Simulation summary

We ran r²SCAN on α-AgS2Sb (space group C2/c, monoclinic) and found that its vibrational free energy F_vib at T = 50 K is 28 meV/atom, its vibrational free energy F_vib at T = 100 K is 21 meV/atom, its vibrational free energy F_vib at T = 200 K is -4 meV/atom, its vibrational free energy F_vib at T = 298 K is -40 meV/atom, its vibrational free energy F_vib at T = 600 K is -194 meV/atom and its vibrational free energy F_vib at T = 1000 K is -456 meV/atom. We ran r²SCAN on CoNiSi4 (space group P4/mmm) and found that its vibrational free energy F_vib at T = 50 K is 56 meV/atom, its vibrational free energy F_vib at T = 100 K is 55 meV/atom, its vibrational free energy F_vib at T = 200 K is 47 meV/atom, its vibrational free energy F_vib at T = 298 K is 31 meV/atom, its vibrational free energy F_vib at T = 600 K is -56 meV/atom and its vibrational free energy F_vib at T = 1000 K is -229 meV/atom. When zircon-type AsO4Y (space group I4_1/amd, tetragonal) is calculated with r²SCAN, the vibrational free energy F_vib at T = 50 K is 73 meV/atom, the vibrational free energy F_vib at T = 100 K is 72 meV/atom, the vibrational free energy F_vib at T = 200 K is 64 meV/atom, the vibrational free energy F_vib at T = 298 K is 48 meV/atom, the vibrational free energy F_vib at T = 600 K is -36 meV/atom and the vibrational free energy F_vib at T = 1000 K is -200 meV/atom. We ran r²SCAN+rVV10 on KLaSiS4 (space group P21) and found that its vibrational free energy F_vib at T = 50 K is 40 meV/atom, its vibrational free energy F_vib at T = 100 K is 36 meV/atom, its vibrational free energy F_vib at T = 200 K is 19 meV/atom, its vibrational free energy F_vib at T = 298 K is -9 meV/atom, its vibrational free energy F_vib at T = 600 K is -134 meV/atom and its vibrational free energy F_vib at T = 1000 K is -359 meV/atom.